[r2SCAN+U] dicalcium manganate (Ca2MnO4) (#64): second-order elastic constant C44 = 122 GPa, second-order elastic constant C55 = 80.8 GPa, second-order elastic constant C66 = 64.3 GPa
[r2SCAN shifted to the HSE06 gap] NaPmS2 (R-3m) (remark: 4f levels left out): threshold energy for direct absorption of 1 per micrometer = 3.79 eV, computed blueshift of the absorption onset from the bandgap = 0.69 eV, threshold energy for direct absorption of 10 per micrometer = 3.82 eV, 589 nm absorption coefficient due to k-conserving transitions = 0.00 per μm, photovoltaic efficiency limit of a 0.5 μm film from direct optical transitions = 0.2 %
[r2SCAN+U] praseodymium nickel cobalt oxide (Pr2NiCoO6) (#148): closest Co–O contact distance = 1.90 Å, closest Ni–O contact distance = 2.00 Å, closest Pr–O contact distance = 2.40 Å
[r2SCAN+U shifted to the HSE06 gap] manganese niobium oxide (Mn4Nb2O9) (#165): threshold energy for direct absorption of 1 per micrometer = 3.58 eV, computed blueshift of the absorption onset from the bandgap = 0.06 eV, threshold energy for direct absorption of 10 per micrometer = 3.82 eV, 589 nm absorption coefficient due to k-conserving transitions = 0.00 per μm, photovoltaic efficiency limit of a 0.5 μm film from direct optical transitions = 0.9 %